Compound, Symmetry, Theory, Result
La6Sb3AsP2, C2/m, r2SCAN+rVV10, Fermi-level density of states 0.072 per eV per atom
Al8Cr4Nd, "I4/mmm, no. 139", r2SCAN, average Bader charge of Nd 1.36 e; average Bader charge of Cr -0.42 e; average Bader charge of Al 0.04 e
AlGa2La2, "P4/mbm, no. 127", r2SCAN, bare conduction-electron plasma energy Ep 2.97 eV; minimum unscreened plasma energy over polarizations 2.89 eV; energy of the lowest plasmon mode 12.59 eV; −ε1/ε2 at 633 nm 0.09; fraction of incident sunlight absorbed by an opaque specimen 41 %; VLT (10 nm film) 19 %
Al2GaBa2, "C2/m, no. 12", r2SCAN, product of resistivity and electron mean free path along the least favourable axis 98.2 ×10⁻¹⁶ Ω m²